Computed values

- Li2PaPuO6 (space group R-3, no. 148): DFT (r2SCAN) m*_DOS (electrons) 38 mₑ, conduction-band effective DOS at room temperature 5.9e+21 cm⁻³, CB1–CB2 separation within the CBM spin channel 0.46 eV, absolute energy difference between the majority- and minority-spin conduction band edges 0.36 eV, mh 5.3 mₑ, density-of-states mass md* for holes 5.2 mₑ
- RhZn3Ga (space group P213): DFT (r2SCAN) D(EF) 0.21 per eV per atom
- VAgZn2 (space group P4/mmm): DFT (r2SCAN) V 3d contribution to N(EF) in states per eV per V atom 0.63, Ag 4d contribution to N(EF) in states per eV per Ag atom 0.026, Zn 3d contribution to N(EF) in states per eV per Zn atom 0.006
- MgPd7Sb2 (space group I4/mmm, no. 139): DFT (r2SCAN) plasma frequency ωp 4.82 eV, RMS Fermi velocity 7.45 ×10⁵ m/s, product of resistivity and mean free path 16.9 ×10⁻¹⁶ Ω m², minimum plasma energy ħω_p 4.64 eV, maximum plasma frequency 5.17 eV, resistivity × MFP along the best axis 15.1 ×10⁻¹⁶ Ω m²
- LaNi2AsN (space group Cmcm, no. 63): DFT (r2SCAN) principal component of the electric field gradient at the nitrogen site 4.56 ×10²¹ V/m², quadrupole asymmetry parameter for nitrogen 0.41, magnitude of e²qQ/h at the N site 2.26 MHz, highest N NQR frequency 1.92 MHz
- CuSb2F12 (space group P-1, no. 2): r²SCAN+rVV10 mh* along [1−10] 6.1 mₑ
- RuBiAsO (space group P4/nmm, no. 129): DFT (r2SCAN) average net Bader charge per Ru atom -0.12 e, average net Bader charge per Bi atom 1.69 e, average net Bader charge per As atom -0.33 e, average net Bader charge per O atom -1.24 e
- Ag3Sc3ZrS8 (space group R-3m, no. 166): DFT (r2SCAN) dE_g/dP -42.5 meV/GPa, calculated band gap volume deformation potential 2.72 eV, calculated V(∂Eg^dir/∂V) 2.50 eV, incompressibility K 64.1 GPa
- La3PtO7 (space group Cmcm, no. 63): DFT (r2SCAN) lanthanum 5d occupation number per atom 1.1, barycentre of the filled part of the La 5d band referenced to the Fermi energy -2.54 eV, lanthanum 4f occupation number per atom 0.2, barycentre of the filled part of the La 4f band referenced to the Fermi energy -1.58 eV, platinum 5d occupation number per atom 7.4, barycentre of the filled part of the Pt 5d band referenced to the Fermi energy -4.25 eV
- BaSr3Pd (space group Pm-3m): DFT (r2SCAN) principal component of the electric field gradient at the barium site 0.00 ×10²¹ V/m², principal component of the electric field gradient at the strontium site -7.61 ×10²¹ V/m², quadrupole asymmetry parameter for strontium 0.00, magnitude of e²qQ/h at the Sr site 56.1 MHz, highest Sr NQR frequency 9.35 MHz, principal component of the electric field gradient at the palladium site 0.00 ×10²¹ V/m²
- Y2Ni3Ga (space group P63/mmc, no. 194): DFT (r2SCAN) real part ε1 of the complex permittivity for 633 nm light -1.8, imaginary permittivity ε″ at 633 nm 27
- ordered Mg0.5Hg0.5Se (space group P1, no. 1): r²SCAN+rVV10 electron effective mass m* 0.19 mₑ
- Pd2InGa (space group P21): DFT (r2SCAN) nearest-neighbour bond length d(Pd–Ga) 2.56 Å, nearest-neighbour bond length d(Pd–In) 2.69 Å
- K8Bi2Se (space group Immm): r²SCAN+rVV10 electron effective mass m* 0.16 mₑ
- Li4Ge3SiO10 (space group P1): DFT (r2SCAN) B/G 1.78, longitudinal speed of sound 5.77 km s⁻¹, shear sound velocity 3.27 km s⁻¹, vm 3.64 km s⁻¹, Debye temperature 468 K, minimum lattice thermal conductivity κ_min 1.3 W/m-K
- VRhAs (space group Pnma, no. 62): DFT (r2SCAN) vanadium 3d occupation number per atom 3.9, occupied V 3d band center relative to the valence band maximum -1.72 eV, rhodium 4d occupation number per atom 8.3, occupied Rh 4d band center relative to the valence band maximum -3.32 eV, arsenic 4s occupation number per atom 1.5, occupied As 4s band center relative to the valence band maximum -12.73 eV